BaRh2Sn2 (I4/mmm) by DFT (r2SCAN) => plasma energy (a) 3.0 eV, plasma energy (c) 4.2 eV
L21 Co2NbGa by DFT (PBEsol) => plasma energy (carriers by spin, majority) 2.9 eV, states at Fermi level (carriers by spin, majority) 0.23 per eV per atom, electron phonon coupling lambda (carriers by spin, majority) 0.27, transport electron phonon coupling (carriers by spin, majority) 0.30
LaCuAl3 (I4mm) by DFT (r2SCAN) => plasma energy (a) 4.6 eV, plasma energy (c) 3.8 eV
HfMoP (P-62m) by DFT (r2SCAN) => plasma energy 2.6 eV, root mean square Fermi speed 0.35 ×10⁶ m/s, coupling weighted logarithmic mean phonon energy 21 meV, coupling weighted root mean square phonon energy 26 meV, lambda times mean square phonon energy 180 meV², phonon energy below which half of lambda lies 22 meV
LiRh2Si2 (P4/mbm) by DFT (r2SCAN) => plasma energy (a) 4.2 eV, plasma energy (c) 4.4 eV
Co4Pd3 (I4/mmm) by DFT (PBEsol) => plasma energy (carriers by spin, majority) 5.1 eV, states at Fermi level (carriers by spin, majority) 0.17 per eV per atom, electron phonon coupling lambda (carriers by spin, majority) 0.10, transport electron phonon coupling (carriers by spin, majority) 0.09, plasma energy (carriers by spin, minority) 3.7 eV, states at Fermi level (carriers by spin, minority) 0.75 per eV per atom
Y2HfN3 (Immm) by DFT (r2SCAN) => plasma energy 5.3 eV, root mean square Fermi speed 0.91 ×10⁶ m/s, states of both spins at Fermi level 0.17 per eV per atom, electron phonon coupling lambda 0.40, transport electron phonon coupling 0.47, phonon energy below which half of the transport coupling lies 44 meV
VIr3 (Pm-3m) by PBEsol+SOC => plasma energy 5.2 eV, root mean square Fermi speed 0.53 ×10⁶ m/s, states of both spins at Fermi level 0.50 per eV per atom, electron phonon coupling lambda 0.28, transport electron phonon coupling 0.31, phonon energy below which half of the transport coupling lies 20 meV
CaAu2 (Imma) by DFT (r2SCAN) => plasma energy 5.4 eV, root mean square Fermi speed 0.90 ×10⁶ m/s, coupling weighted logarithmic mean phonon energy 6.2 meV, coupling weighted root mean square phonon energy 9.7 meV, lambda times mean square phonon energy 31 meV², phonon energy below which half of lambda lies 5.6 meV
Ti2CN (P4/mmm) by DFT (r2SCAN) => plasma energy 5.9 eV, root mean square Fermi speed 0.65 ×10⁶ m/s, states of both spins at Fermi level 0.31 per eV per atom, electron phonon coupling lambda 0.49, transport electron phonon coupling 0.64, phonon energy below which half of the transport coupling lies 37 meV
Zr5AlSn3 (P63/mcm) by DFT (r2SCAN) => plasma energy 2.8 eV, root mean square Fermi speed 0.31 ×10⁶ m/s, states of both spins at Fermi level 0.67 per eV per atom, electron phonon coupling lambda 0.48, transport electron phonon coupling 0.49, phonon energy below which half of the transport coupling lies 15 meV
Mg3Rh4Si (I4/mmm) by DFT (r2SCAN) => plasma energy 5.9 eV, root mean square Fermi speed 0.76 ×10⁶ m/s, coupling weighted logarithmic mean phonon energy 19 meV, coupling weighted root mean square phonon energy 24 meV, lambda times mean square phonon energy 87 meV², phonon energy below which half of lambda lies 18 meV
SrAuSi3 (I4mm) by PBEsol+SOC => plasma energy (a) 5.8 eV, plasma energy (c) 2.7 eV
Ca3Ni7Zn2 (R-3m) by DFT (r2SCAN) => plasma energy 2.7 eV, root mean square Fermi speed 0.24 ×10⁶ m/s, states of both spins at Fermi level 0.74 per eV per atom, electron phonon coupling lambda 0.23, transport electron phonon coupling 0.23, phonon energy below which half of the transport coupling lies 19 meV
NiCu3 (C2/m) by DFT (r2SCAN) => plasma energy 6.3 eV, root mean square Fermi speed 0.59 ×10⁶ m/s, coupling weighted logarithmic mean phonon energy 20 meV, coupling weighted root mean square phonon energy 23 meV, lambda times mean square phonon energy 52 meV², phonon energy below which half of lambda lies 22 meV
Mg2Ni3Si Laves phase by DFT (r2SCAN) => plasma energy 3.8 eV, root mean square Fermi speed 0.43 ×10⁶ m/s, states of both spins at Fermi level 0.38 per eV per atom, electron phonon coupling lambda 0.16, transport electron phonon coupling 0.18, phonon energy below which half of the transport coupling lies 23 meV
V2WMo2 (R-3m) by DFT (r2SCAN) => plasma energy 6.0 eV, root mean square Fermi speed 0.60 ×10⁶ m/s, coupling weighted logarithmic mean phonon energy 24 meV, coupling weighted root mean square phonon energy 27 meV, lambda times mean square phonon energy 180 meV², phonon energy below which half of lambda lies 28 meV
Pd5TlP (P4/mmm) by PBEsol+SOC => plasma energy 3.2 eV, root mean square Fermi speed 0.66 ×10⁶ m/s, states of both spins at Fermi level 0.14 per eV per atom, electron phonon coupling lambda 0.12, transport electron phonon coupling 0.12, phonon energy below which half of the transport coupling lies 13 meV
NdNi2As2 (P4/nmm) by DFT (r2SCAN) => plasma energy 3.9 eV, root mean square Fermi speed 0.55 ×10⁶ m/s, states of both spins at Fermi level 0.33 per eV per atom, electron phonon coupling lambda 0.50, transport electron phonon coupling 0.49, phonon energy below which half of the transport coupling lies 9.5 meV
Er2Mg2Ru (I4/mmm) by DFT (r2SCAN) => plasma energy 4.7 eV, root mean square Fermi speed 0.66 ×10⁶ m/s, states of both spins at Fermi level 0.46 per eV per atom, electron phonon coupling lambda 0.23, transport electron phonon coupling 0.22, phonon energy below which half of the transport coupling lies 17 meV
Sc3ZnO (Pm-3m) by DFT (r2SCAN) => plasma energy 3.0 eV, root mean square Fermi speed 0.37 ×10⁶ m/s, states of both spins at Fermi level 0.42 per eV per atom, electron phonon coupling lambda 0.20, transport electron phonon coupling 0.22, phonon energy below which half of the transport coupling lies 27 meV
HfZr2C3 (P-3m1) by DFT (r2SCAN) => plasma energy (a) 3.4 eV, plasma energy (c) 3.4 eV
Sc3MgRu2 (P4/mmm) by DFT (r2SCAN) => plasma energy 4.7 eV, root mean square Fermi speed 0.54 ×10⁶ m/s, states of both spins at Fermi level 0.56 per eV per atom, electron phonon coupling lambda 0.24, transport electron phonon coupling 0.24, phonon energy below which half of the transport coupling lies 20 meV
Ba2PtIrN2 (Pmmm) by DFT (r2SCAN) => plasma energy 4.7 eV, root mean square Fermi speed 0.78 ×10⁶ m/s, states of both spins at Fermi level 0.29 per eV per atom, electron phonon coupling lambda 0.11, transport electron phonon coupling 0.14, phonon energy below which half of the transport coupling lies 22 meV
La2PtAuAl6 (P4mm) by PBEsol+SOC => plasma energy (a) 3.9 eV, plasma energy (c) 3.2 eV
Ir3Si (I4/mcm) by DFT (r2SCAN) => plasma energy 2.6 eV, root mean square Fermi speed 0.22 ×10⁶ m/s, states of both spins at Fermi level 0.71 per eV per atom, electron phonon coupling lambda 0.51, transport electron phonon coupling 0.53, phonon energy below which half of the transport coupling lies 17 meV
LuAgSn (P-62m) by PBEsol+SOC => plasma energy (a) 1.6 eV, plasma energy (c) 2.6 eV
BaPt5 (P6/mmm) by DFT (r2SCAN) => plasma energy 4.4 eV, root mean square Fermi speed 0.53 ×10⁶ m/s, coupling weighted logarithmic mean phonon energy 11 meV, coupling weighted root mean square phonon energy 12 meV, lambda times mean square phonon energy 46 meV², phonon energy below which half of lambda lies 10 meV
Hf4AlSnC2 (P-6m2) by DFT (r2SCAN) => plasma energy 4.3 eV, root mean square Fermi speed 0.65 ×10⁶ m/s, states of both spins at Fermi level 0.27 per eV per atom, electron phonon coupling lambda 0.28, transport electron phonon coupling 0.29, phonon energy below which half of the transport coupling lies 18 meV
Rh3Te8 (R-3) by DFT (r2SCAN) => plasma energy 2.4 eV, root mean square Fermi speed 0.42 ×10⁶ m/s, coupling weighted logarithmic mean phonon energy 13 meV, coupling weighted root mean square phonon energy 15 meV, lambda times mean square phonon energy 81 meV², phonon energy below which half of lambda lies 13 meV
Tm2Pd2Pb (P4/mbm) by DFT (r2SCAN) => plasma energy 4.6 eV, root mean square Fermi speed 0.61 ×10⁶ m/s, states of both spins at Fermi level 0.47 per eV per atom, electron phonon coupling lambda 0.40, transport electron phonon coupling 0.45, phonon energy below which half of the transport coupling lies 8.9 meV
Hf2PdSb3 (P-4m2) by DFT (r2SCAN) => plasma energy (a) 4.7 eV, plasma energy (c) 1.7 eV